First-principles data

wurtzite AlN in P63mc, Y on Al's site next to a vacancy of N, charge -2, spin 1/2, about Cs symmetry, nucleus: N with 4 Al at 1.86 to 1.94 Å, 4.19 Å from the atom with the most spin, mean of 2 alike by HSE06 hybrid DFT → integrated p spin density inside the atomic PAW sphere 0.007 electrons
reaction Rh(cod)(Cp)* → Rh(cod)* + (Cp)* on Rh(111) precovered with 7.6 CO per nm², 1.57 nm² cell, cod: 1,5-cyclooctadiene by rev-vdW-DF2 (remark: this method missed its lab check on clean surfaces' barriers; the path may rise further; only an estimate, as no saddle converged) → activation energy (Ea) relative to the adsorbed reactant state 0.43 eV